formula & symmetry & case & measured & functional & result \\
\hline
ordered FeGe$_{0.25}$Si$_{0.75}$ & R3 & under biaxial strain of +3% in the (0001) plane & - & DFT (PBEsol) & lattice constant a 6.466 Å; lattice constant c 7.622 Å; density 6.865 g/cm³; mean distance to the nearest neighbour 2.294 Å; shortest distance from Ge to its first shell of neighbours 2.290 Å; longest distance from Ge to its first shell of neighbours 2.838 Å \\
ordered Hf$_{0.5}$Zr$_{0.5}$O$_{2}$ & I4$_{1}$/a & under biaxial strain of +3% in the (001) plane & - & DFT (r2SCAN) & lattice constant a 5.218 Å; lattice constant c 10.29 Å; density 7.909 g/cm³; mean distance to the nearest neighbour 2.074 Å; shortest distance from Hf to its first shell of neighbours 2.064 Å; longest distance from Hf to its first shell of neighbours 2.064 Å \\
6H-BaTiO$_{3}$ & - & under biaxial strain of -2% in the (0001) plane & unstrained BaTiO3 (6H perovskite, P63/mmc): a = 5.724, c = 13.965 Å; unstrained BaTiO3 (hexagonal, P63/mmc): density 5.806 g/cm³ & DFT (PBE) & lattice constant a 5.659 Å; lattice constant c 14.22 Å; density 5.889 g/cm³; mean distance to the nearest neighbour 2.142 Å; shortest distance from O to its first shell of neighbours 1.955 Å; longest distance from O to its first shell of neighbours 2.006 Å \\
ScMnNi$_{4}$In$_{2}$ & R$\bar{3}$m & under biaxial strain of +0.75% in the (0001) plane & - & DFT (PBE) & lattice constant a 4.399 Å; lattice constant c 21.30 Å; density 7.875 g/cm³; mean distance to the nearest neighbour 2.608 Å; shortest distance from Ni to its first shell of neighbours 2.578 Å; longest distance from Ni to its first shell of neighbours 3.199 Å \\
SnGe2Si5 & P3m1 & -0.8% biaxial strain in the (0001) plane & - & DFT (r2SCAN) & lattice constant a 3.934 Å; lattice constant c 13.16 Å; density 3.808 g/cm³; mean distance to the nearest neighbour 2.402 Å; shortest distance from Ge to its first shell of neighbours 2.407 Å; longest distance from Ge to its first shell of neighbours 2.529 Å \\
InHF2 & P4/mmm & -1.6% biaxial strain in the (001) plane & - & DFT (PBEsol) & lattice constant a 4.134 Å; lattice constant c 3.691 Å; density 4.049 g/cm³; mean distance to the nearest neighbour 1.956 Å; shortest distance from F to its first shell of neighbours 2.067 Å; longest distance from F to its first shell of neighbours 2.067 Å \\
Ge2V2Te5 & P-3m1 & - & - & rev-vdW-DF2 & lattice constant a 4.036 Å; lattice constant c 16.44 Å; density 6.338 g/cm³; mean distance to the nearest neighbour 2.822 Å \\
KLuAg$_{8}$Sb$_{4}$ & C2/m & under 6 GPa pressure & - & DFT (PBE) & lattice constant a 15.99 Å; lattice constant b 4.530 Å; lattice constant c 8.322 Å; density 8.912 g/cm³; mean distance to the nearest neighbour 2.836 Å; shortest distance from K to its first shell of neighbours 3.180 Å \\
51R-SiC & R3m & - & a = 3.073, c = 128.17 Å (51R), density 3.218 g/cm³ (51R, 300 K) & DFT (PBEsol) & lattice constant a 3.078 Å; lattice constant c 128.4 Å; density 3.223 g/cm³; mean distance to the nearest neighbour 1.885 Å; shortest distance from Si to another atom 1.884 Å \\
ordered In$_{0.875}$Ga$_{0.125}$As$_{0.125}$Sb$_{0.875}$ & R3m & uniaxially strained by +2.4% along [0001] & - & DFT (PBE) & lattice constant a 4.602 Å; lattice constant c 92.64 Å; density 5.280 g/cm³; mean distance to the nearest neighbour 2.816 Å; shortest distance from Ga to its first shell of neighbours 2.739 Å; longest distance from Ga to its first shell of neighbours 2.783 Å \\
Cr$_{3}$Fe$_{2}$NiC & Fd$\bar{3}$m & - & - & DFT (PBE) & lattice constant a 10.58 Å \\
AuAg2Cu2In7 & P2 & -1% biaxial strain in the (001) plane & - & DFT (r2SCAN) & lattice constant a 5.313 Å; lattice constant b 9.511 Å; lattice constant c 5.420 Å; density 9.125 g/cm³; mean distance to the nearest neighbour 2.781 Å; shortest distance from Au to its first shell of neighbours 2.805 Å \\
Pt2PdNiGe4 & Pm & - & - & DFT (PBEsol) & lattice constant a 5.619 Å; lattice constant b 3.618 Å; lattice constant c 6.049 Å; density 11.42 g/cm³; mean distance to the nearest neighbour 2.442 Å; β of the conventional cell 90.16 ° \\
LiFe$_{2}$Al$_{3}$O$_{8}$ & R3m & - & - & PBE+U & lattice constant a 5.764 Å; lattice constant c 14.38 Å \\
Fe$_{2}$Ga & Cmmm & - & - & DFT (PBEsol) & lattice constant a 4.043 Å; lattice constant b 7.007 Å; lattice constant c 2.505 Å; density 8.489 g/cm³; mean distance to the nearest neighbour 2.389 Å \\
L10 NiCu & - & - & - & DFT-LDA & lattice constant a 2.439 Å; lattice constant c 3.507 Å; density 9.725 g/cm³; mean distance to the nearest neighbour 2.439 Å; shortest distance from Ni to its first shell of neighbours 2.439 Å; longest distance from Ni to its first shell of neighbours 2.460 Å \\